When Cu2 K2 S4 Th1 (#12) (+0.5% (100) biaxial strain) is calculated with PBEsol (remark: without LO-TO splitting), the maximum zone-center phonon frequency (no LO-TO splitting) is 309 cm^-1.
When Al2 Ir1 (#47) is calculated with HSE06, the calculated E_gap is 0.0 eV.
We ran WC on RuCoNiAl3 (P4mm) and found that its calculated E_gap is 0.0 eV.
When Ge1 Si4 Sn3 (#25) (under biaxial strain of +1.6% in the (010) plane, other dimensions fixed) is calculated with PBEsol (remark: without LO-TO splitting), the maximum zone-center phonon frequency (no LO-TO splitting) is 411 cm^-1.
When BaLaCuO4 (I4mm) is calculated with r2SCAN, the volume is 14 Å3/atom.
When Hg1 Pb7 Te8 (#47) is calculated with r2SCAN, the volume is 34 Å3/atom.
When Ge1 O4 Ti1 (#65) is calculated with r2SCAN, the Debye temperature from elastic constants is 783.0 K.
We ran HISS on Cd5 S1 Se2 Te2 (#1) and found that its volume is 30 Å3/atom.